Calculated properties

| formula | space group | method | result |
|---|---|---|---|
| triclinic SnCrIn2Cl6 | No. 2 | HSE06 | sizes of the largest moments within atomic spheres (Cr) 3.44 μB |
| orthorhombic CeNaP2O7 | No. 62 | HSE06 | sizes of the largest moments within atomic spheres (Ce) 0.94 μB |